Formula  Symmetry  Case  Functional  Remark  Result
α-cristobalite SiO2(101) with 4.9 Si-H per nm²  -  recoil ejection of H from the surface, PKA: outermost H with 1 H–Si bond to the surface, direction: outward normal, cell: 1.63 nm², temperature: 0 K  r²SCAN molecular dynamics  not checked against measurements  outward kinetic energy left to the H once it has escaped (estimated after a recoil of 4.518 eV) 0.12 eV; outward kinetic energy left to the H once it has escaped (estimated after a recoil of 6.303 eV) 1.95 eV
low-density a-InGaZnO₄ (ρ = 4.75 g/cm³)  -  O atom (neighbours Ga at 1.84 Å (which has 4 O), In at 2.16 Å (3 O), In at 2.19 Å (6 O); 2.89 Å from the defect) at an O vacancy (charge +1; the missing O was bonded to 2 In and 1 Zn; nearest metals In at 2.1 Å, Zn at 2.5 Å, In at 2.5 Å, Ga at 3.1 Å and Ga at 3.6 Å)  r²SCAN  a learned potential made the glass; this form is never the stable one in HSE06  net s spin on the atom (in its PAW sphere) 0.011 electrons; net p spin on the atom (in its PAW sphere) 0.053 electrons
gaseous PH⁺  -  doublet, cation of: phosphorus monohydride  ωB97X-D3(BJ)  -  P-H distance 1.428 Å
bare W(110) surface  -  reaction Ta(NMe2)5 → Ta(NMe2)4* + NMe2* (Ta(NMe2)5 = pentakis(dimethylamido)tantalum), 1.13 nm² surface unit cell, gas-phase pressure of 10 Pa  transition-state theory on rev-vdW-DF2//r²SCAN+rVV10  this method missed its lab check on sticking probabilities; the adsorbed molecule has a nearly broken bond  log10 of the net rate per site in s⁻¹, ignoring competing reactions (150 °C) 4.1; log10 of the net rate per site in s⁻¹, ignoring competing reactions (250 °C) 4.1; log10 of the net rate per site in s⁻¹, ignoring competing reactions (350 °C) 4.0; log10 of the net rate per site in s⁻¹, ignoring competing reactions (450 °C) 4.0
amorphous SiBCN with 8% H (modelled as Si28B24N54C8H10)  -  reaction Si-N + H2O → Si-OH + H-N of one molecule with one Si-N bond, at one 1.86 Å bond picked for a low transition state, with the attacked Si bonded to 3 N and 1 C, and the leaving N to 3 Si at angles of 107° and 119° to the bond, before the molecule comes  r²SCAN+rVV10  the glass is a bond-switching model  Bader charge of the attacked Si 2.89 e; Bader charge of the leaving N -2.25 e
interstitial O in amorphous In-Ga-Zn oxide (In:Ga:Zn = 1:4:1)  -  at a site where it rests at charge 0 as a peroxide ion, with O bonded to In at 2.17 Å, In at 2.23 Å, and O bonded to Ga at 1.93 Å, Ga at 2.02 Å  HSE06 (relaxed in HSE06)  a learned potential made the glass; not checked against measurements, and a related check on crystals missed; one site in one model  transition level below conduction band (0/-1) 0.82 eV; transition level below conduction band (-1/-2) 1.46 eV; transition level above valence band (0/-2) 1.76 eV; transition level above valence band (0/-1) 2.09 eV; transition level above valence band (-1/-2) 1.44 eV
the reaction HI* → H* + I* on Si-terminated NbSi2(10-12)  -  -  r²SCAN+rVV10//rev-vdW-DF2  the same calculation in rev-vdW-DF2 missed its lab check; the surface itself rearranges; the top lies below the separated reactants or products  activation barrier from the adsorbed reactant -0.03 eV; energy of the transition state relative to the gas-phase reactant -0.42 eV
wurtzite AlN with 4.17% Ca and 2.08% V on the cation sublattice  -  stress-free, one Al₄₅Ca₂VN₄₈ SQS, most favourable unconstrained ferroelectric reversal path identified in a cell of 48 f.u.  HSE06 on r²SCAN+rVV10 geometries  not checked against measurements  switching barrier 81.4 meV per formula unit
diamond cubic Si  Fd-3m  S on Si's site next to a vacancy of Si, charge -1, spin 1/2, about Cs symmetry, nucleus: Si with 4 Si at 2.36 Å, 4.09 Å from the atom with the most spin, mean of 2 alike  PBEsol on HSE06 geometries  not a gapped ground state in this method; sensitive to the k-mesh; the isotropic part lacks core polarization  isotropic ²⁹Si hyperfine coupling a -11.3 MHz; axial ²⁹Si hyperfine coupling b (A∥ = a + 2b) -0.92 MHz
hydroxylated bixbyite In₂O₃(111) slab carrying 3.4 bridge-bonded OH per nm²  -  band of the bend of OH bonded to three In (the lower in wavenumber of 2 such; 3 modes per cell) at the reacting site after the step O-H* + HfCl4 → O-HfCl3* + HCl, 1.8 nm² surface cell  r²SCAN+rVV10  such values missed their lab check in r2SCAN+rVV10; the product may have lower forms  harmonic wavenumber (intensity-weighted mean) 745 cm-1; harmonic wavenumber with D in place of H 555 cm-1
gas-phase reaction Sn(hmds)2 + H2O → Sn(hmds)(OH) + SiMe3(NHSiMe3)  -  hmds: bis(trimethylsilyl)amido  ωB97M(2)//PBE0-D3(BJ)  not checked against measurements  reaction enthalpy at 298 K -31.7 kJ/mol
cerium-doped Hf₀.₅Zr₀.₅O₂ in the polar Pca2_1 phase, Ce on 12.5% of cation sites  -  ε_biax = +2%, (001) film, one Hf₁₄Zr₁₄Ce₄O₆₄ SQS, monodomain, axes: 1 long, 3 along P (P = 0 in fluorite)  LDA  not checked against measurements  piezoelectric constant d33,f of a clamped film (along its normal) -6.92 pm/V